Computed values

r²SCAN+D3(BJ) predicts that a neutral Nb vacancy (site 3 of 4) in Nb4MoS10 in R3m (45-atom cell) has a N(E) within ~0.4 eV of E_F of 0.472 states/eV per atom.

WC gives Fe in Fm-3m a N(E) within ~0.4 eV of E_F of 1.625 states/eV per atom.

r²SCAN predicts that Mg3Y3CuGe2 in P-62m has a N(E) within ~0.4 eV of E_F of 0.323 states/eV per atom.

HISS gives Sn5Ge9 in Cm a N(E) within ~0.4 eV of E_F of 0.037 states/eV per atom.

r²SCAN predicts that Sr₂RuRhO₆ in #148 has a N(E) within ~0.4 eV of E_F of 0.212 states/eV per atom, a spin polarization near the Fermi level of -25.64 % and a maximum atom-resolved spin moment of 1.824 μB.

HISS gives Ba₂MgAu₃Zn₄ in #115 a N(E) within ~0.4 eV of E_F of 0.442 states/eV per atom.

vdW-DF-cx predicts that a neutral Ir vacancy in IrB₃ in #187 (72-atom cell) has a N(E) within ~0.4 eV of E_F of 0.385 states/eV per atom.

LDA gives neutral H in an interstitial position in Y₆Al₂N in #225 (36-atom cell) a N(E) within ~0.4 eV of E_F of 0.776 states/eV per atom.

r²SCAN predicts that Ga at the Ge position in IrGe₂ in #225 (1 in 16) has a N(E) within ~0.4 eV of E_F of 0.442 states/eV per atom.

r²SCAN+D3(BJ)-ATM gives neutral O in an interstitial position in HfRh₆Ga in #123 (32-atom cell) a N(E) within ~0.4 eV of E_F of 0.710 states/eV per atom.

GGA-PBEsol predicts that Sc substituting for Ta (next to 3 Au, 1 Ta and 12 V) in Ta3V8Au in P3m1 (11.1% Sc) has a N(E) within ~0.4 eV of E_F of 1.010 states/eV per atom.

r²SCAN+D3(BJ) predicts that a neutral Te-on-Nb antisite defect in 2H-NbTe₂ (24-atom cell) has a N(E) within ~0.4 eV of E_F of 0.579 states/eV per atom.

GGA-PBEsol predicts that Pt₂InGa₃ in #224 (remark: doubtful) has a N(E) within ~0.4 eV of E_F of 0.356 states/eV per atom.

vdW-DF-cx predicts that Ir₃WO₈ in #71 has a N(E) within ~0.4 eV of E_F of 0.447 states/eV per atom.

HSE12 gives NbRuPt₂ in #123 a N(E) within ~0.4 eV of E_F of 0.425 states/eV per atom.

HSE06 predicts that a neutral Au-on-La antisite in La2Pt2Au in P4/mbm (30-atom cell) has a N(E) within ~0.4 eV of E_F of 0.392 states/eV per atom.

GGA-PBEsol predicts that La3Pt3InSn2 in Amm2 has a N(E) within ~0.4 eV of E_F of 0.418 states/eV per atom, a polycrystalline shear modulus in the Voigt-Reuss-Hill approximation of 48.39 GPa, a Young's modulus (Voigt–Reuss–Hill average) of 125.8 GPa, an isotropic Poisson ratio (VRH) of 0.299, a longitudinal sound velocity v_l (polycrystalline) of 3.953 km/s and a transverse wave speed c_T in a polycrystalline solid of 2.115 km/s.

rVV10 gives a neutral Sn-on-S antisite defect (site 4 of 7) in Sn₄S₇Te in #6 (24-atom cell) a N(E) within ~0.4 eV of E_F of 0.277 states/eV per atom.

HSE06 gives a neutral Ga vacancy in BaGa2Ge2 in Cmcm (30-atom cell) a N(E) within ~0.4 eV of E_F of 0.208 states/eV per atom.

r²SCAN+SOC gives Hg at the Al position in Al₂C in #194 (1 in 36) a N(E) within ~0.4 eV of E_F of 0.083 states/eV per atom.

GGA-PBEsol predicts that a neutral Zn vacancy (8-fold site) in BaMg₆Zn₄ in #187 (33-atom cell) has a N(E) within ~0.4 eV of E_F of 0.445 states/eV per atom.

HISS predicts that Ta₃GeN in #63 has a N(E) within ~0.4 eV of E_F of 0.297 states/eV per atom.

GGA-PBEsol predicts that Co at the Ni position in Rb₂NiBr₄Cl₂ in #139 (1 in 4) (remark: doubtful: the moment doesn't fit the electron count, so bands are partly filled on this k-mesh) has a N(E) within ~0.4 eV of E_F of 0.462 states/eV per atom, a spin polarization near the Fermi level of -16.02 %, a net spin magnetization integrated over the cell of 0.567 μB and a maximum atom-resolved spin moment of 0.463 μB.

vdW-DF-C09 gives neutral C in an interstitial position in HfVAl₂ in #123 (32-atom cell) a N(E) within ~0.4 eV of E_F of 0.742 states/eV per atom.